* triclinic La$_3$InTe$_6$ (P$\bar{1}$, No. 2): r2SCAN, of the electrons alone, at long wavelengths birefringence 0.419, refractive index 3.265
* Th3P4-type La$_3$Se$_4$: DFT (r2SCAN) phonon-limited resistivity at 300 K along the best direction in r2SCAN, with any correction for spin-orbit coupling 355.24 μΩ cm